DFT results

We ran r²SCAN on a neutral vacancy on the Cu sublattice in rhombohedral AuCu2Sn3 (R-3c) (24-atom cell) and found that its DOS within ~0.4 eV of E_F is 0.339 states/eV per atom.
We ran PBEsol on a Co substitutional on Fe (site 2 of 3) in tetragonal Fe7Ni (I4/mmm) (1 in 28) and found that its DOS within ~0.4 eV of E_F is 1.043 states/eV per atom, its spin polarisation in the vicinity of the Fermi level is -9.65 %, its total spin magnetic moment of the cell is 68.97 μB and its max. atomic spin moment m_s is 2.557 μB.
When neutral interstitial N in tetragonal Zr4N3 (I4/mmm) (35-atom cell) is calculated with OFR2, the DOS within ~0.4 eV of E_F is 0.417 states/eV per atom.
When triclinic Co6Ni5 (P-1) is calculated with HSE06, the DOS within ~0.4 eV of E_F is 0.264 states/eV per atom, the spin polarisation in the vicinity of the Fermi level is -26.38 % and the max. atomic spin moment m_s is 2.118 μB.
When a 2D form of TaWS3Se is calculated with PBEsol, the DOS within ~0.4 eV of E_F is 0.458 states/eV per atom.
When a neutral Pd antisite on the La site in cubic La2RuPd (Fm-3m) (32-atom cell) is calculated with r²SCAN, the DOS within ~0.4 eV of E_F is 0.621 states/eV per atom.
We ran PBEsol on a P substitutional on Si (site 1 of 10) in monoclinic ordered Ge0.5Si6.5C (Cm) (1 in 26) and found that its DOS within ~0.4 eV of E_F is 0.152 states/eV per atom.
When monoclinic Si7C3Ge4 (Cm) is calculated with PBEsol, the DOS within ~0.4 eV of E_F is 0.115 states/eV per atom.
We ran vdW-DF-C09 on monoclinic RhPd4Pt4 (Cm) and found that its DOS within ~0.4 eV of E_F is 1.673 states/eV per atom.
When tetragonal SrAgCuSi2 (I-4m2) is calculated with r²SCAN, the DOS within ~0.4 eV of E_F is 0.308 states/eV per atom.
When monoclinic La4Sb3O4 (C2) is calculated with r²SCAN, the DOS within ~0.4 eV of E_F is 0.162 states/eV per atom.
We ran PBEsol on rhombohedral Hf3Ta3Zr2V (R3) and found that its DOS within ~0.4 eV of E_F is 1.297 states/eV per atom and its formation energy referenced to the P3m1 phases of HfTaZr and HfTaV is -21.54 meV atom⁻¹.
When a Cd substitutional on Ge in inverse Heusler Fe2CoGe (1 in 8) is calculated with r²SCAN, the DOS within ~0.4 eV of E_F is 0.633 states/eV per atom, the spin polarisation in the vicinity of the Fermi level is -35.16 %, the total spin magnetic moment of the cell is 46.66 μB and the max. atomic spin moment m_s is 2.791 μB.
When a Ga substitutional on Zn in orthorhombic ordered Mg2.5Zn0.5Ag (Pbam) (1 in 4) is calculated with r²SCAN, the DOS within ~0.4 eV of E_F is 0.273 states/eV per atom.
We ran r²SCAN on trigonal Co3Pt2NiSi3 (P3m1) and found that its DOS within ~0.4 eV of E_F is 0.578 states/eV per atom.
When a neutral Au antisite on the Ga site in triclinic Au6Cu3Ga2 (P-1) (33-atom cell) is calculated with r²SCAN, the DOS within ~0.4 eV of E_F is 0.272 states/eV per atom.
We ran r²SCAN on a Ta substitutional on Hf (14-fold site) in trigonal Hf6CoP2 (P31m) (1 in 18) and found that its DOS within ~0.4 eV of E_F is 0.625 states/eV per atom.
When a Mg substitutional on Fe in D019 Fe3Sn (P6_3/mmc) (1 in 18) is calculated with GAM, the DOS within ~0.4 eV of E_F is 0.759 states/eV per atom, the spin polarisation in the vicinity of the Fermi level is -58.29 %, the total spin magnetic moment of the cell is 45.83 μB and the max. atomic spin moment m_s is 2.778 μB.
When a P substitutional on N in cubic Sr4CaB3N6 (Im-3m) (1 in 12) is calculated with vdW-DF-cx, the DOS within ~0.4 eV of E_F is 0.289 states/eV per atom.
We ran PBEsol on a neutral H interstitial in YSc2InN (P4/mmm) (30-atom cell) and found that its DOS within ~0.4 eV of E_F is 0.447 states/eV per atom.
When monoclinic Zr4PdPt3Ge4 (Pm) is calculated with v2-sregTM, the DOS within ~0.4 eV of E_F is 0.290 states/eV per atom.
We ran optPBE-vdW on a Ca substitutional on Y (site 2 of 2) in hexagonal YPtAs (P6_3/mmc) (6.25% Ca) and found that its DOS within ~0.4 eV of E_F is 0.265 states/eV per atom.
We ran r²SCAN on a Cd substitutional on Sn in hexagonal Hf3C2Sn (P6_3/mmc) (1 in 6) and found that its DOS within ~0.4 eV of E_F is 0.225 states/eV per atom.
We ran r²SCAN on Ti substituting for Hf (3-fold site) in Hf4CrN3 (P63/mmc) (12.5% Ti) and found that its DOS within ~0.4 eV of E_F is 0.392 states/eV per atom, its spin polarisation in the vicinity of the Fermi level is 25.30 %, its total spin magnetic moment of the cell is 5.755 μB and its max. atomic spin moment m_s is 3.177 μB.